| formula | space group | functional | shear modulus G [GPa] | E [GPa] |
|---|---|---|---|---|
| KCoIr2Te8 | P-1 | DFT-r2SCAN | 17 | 43 |
| HoNiO3 | P21/c | r²SCAN+U | 90.6 | 236 |
| tetragonal InTe | I4/mcm | r²SCAN+rVV10 | 15 | 38 |
| ordered Rb₀.₅Na₀.₅AlTe₂ | #124 | r²SCAN+rVV10 | 15 | 37 |